Computed values

rhombohedral KYIn₂Br₆ (R3)
functional: DFT (PBEsol)
lattice constant a: 7.973 Å
lattice constant c: 19.96 Å

hexagonal Ti₃C₂Si (P6₃/mmc), Na_Si, 1 in 8
functional: hybrid DFT (HSE06)
density of states within about 0.4 eV of the Fermi level: 0.290 states/eV per atom

cubic Zr₃InB (Pm3̄m), neutral V_Zr, 35-atom cell, from the pure elements
functional: PET-OMat-S (machine-learned potential)
defect formation energy: 3.4 eV

orthorhombic LaAgGa₂ (Cmcm)
functional: hybrid DFT (HSE06)
volume: 22 Å³ per atom

hexagonal Ca₃RhGa₃Ge₂ (P6̄2m)
functional: r²SCAN+rVV10
volume: 20 Å³ per atom

trigonal HgZn₇S₄Te₄ (P3m1), neutral V_Zn (site 4 of 7), 48-atom cell
functional: r²SCAN+D3(BJ)-ATM
remark: doubtful
net spin moment of the cell: 0.342 μB
largest spin moment on one atom: 0.034 μB

tetragonal tungsten trisulphide (WS₃) (P4/nmm)
functional: DFT (r2SCAN)
remark: doubtful
energy of formation: -0.1 eV per atom

FeNb₂S₆, neutral Fe_Nb in a sheet, 27-atom cell
functional: HSEsol
net spin moment of the cell: 7 μB
largest spin moment on one atom: 2.844 μB

double perovskite Sc₂MnNiO₆
functional: r²SCAN+rVV10
remark: not the ground state
calculated widest gap near the Fermi level: 1.785 eV
calculated gap between filled and empty levels: 1.785 eV

tetragonal Rb₂PdH₄ (I4/mmm)
functional: AM05
calculated band gap: 2.6 eV

monoclinic ordered Ge₀.₇₅Si₀.₂₅ (P2₁/m), neutral V_Si, under +2% of biaxial strain in the (001) plane ({10-10} on the underlying hexagonal axes), 32-atom cell, Ge-rich
functional: MACE-MPA-0 (machine-learned potential)
remark: doubtful: a label or description may not fit the structure that was computed
defect formation energy: 2.2 eV

PdTeI2 (P21/m), sheet, 2 layers
functional: HSE06+D3(BJ)
electron affinity: 5.5 eV

orthorhombic Pd₂B (Pnnm), P_B, 1 in 8
functional: hybrid DFT (HSE06)
substitution energy: -0.2 eV

ZrTi2SnSe8, neutral Ti vacancy in a sheet, 24-atom cell
functional: DFT (PBEsol)
remark: doubtful: this method may have relaxed the cell to another structure than the given one
ionization potential: 5.7 eV

trigonal Sc₃GeS₂ (P3̄m1), Ta_Sc (next to 6 S), 3.7% Ta
functional: DFT (r2SCAN)
lattice constant a: 3.745 Å
lattice constant c: 9.277 Å
mean distance from the doped site to its 6 nearest neighbours: 2.601 Å
change in volume per atom: -0.671 %

A15 Mo3Al (Pm-3n)
functional: AM05
density of states within about 0.4 eV of the Fermi level: 0.447 states/eV per atom